{"formula": "hydrogenated amorphous silicon carbonitride (SiCN:H) with 21% H (modelled as Si46N32C26H28)", "case": "reaction Si-C + H2 → Si-H + H-C of one molecule with one Si-C bond, at one 2.03 Å bond picked for a low transition state, with the attacked Si bonded to 2 N and 2 C, and the leaving C to 4 Si at angles of 112°, 121° and 131° to the bond, in the product", "xc": "r²SCAN+rVV10", "remark": "the glass is a bond-switching model", "d(Si–C) between the attacked and leaving atoms [Å]": 3.06, "distance from the molecule-derived attacking H to the attacked Si site [Å]": 1.48, "distance between the molecule's attacking and transferred hydrogen atoms [Å]": 1.62, "interatomic distance between the departing C and the migrating H [Å]": 1.07}
{"formula": "amorphous SiOC (9 at.% C, no H, modeled as Si₄₂C₁₀O₆₄)", "case": "reaction Si-C + HCl → Si-Cl + H-C of one molecule with one Si-C bond, at one 1.88 Å bond picked for a low transition state, with the attacked Si bonded to 2 O and 2 C, and the leaving C to 4 Si at angles of 87°, 109° and 139° to the bond, in the product", "xc": "r²SCAN+rVV10", "remark": "the glass is a bond-switching model", "d(Si–C) between the attacked and leaving atoms [Å]": 2.88, "Si(attacked)–Cl(molecule) distance [Å]": 2.14, "d(Cl_molecule–H_transferred) [Å]": 2.08, "interatomic distance between the departing C and the migrating H [Å]": 1.08}